First-principles data

rev-vdW-DF2 gives CH3C(C)CHCC on O/Ru(0001) at an O precoverage of 11.8 atoms/nm² (1.02 nm² cell) a closest C(ads)–Ru(surf) contact of 2.01 Å and a longest carbon-carbon bond length in the adsorbate of 1.48 Å.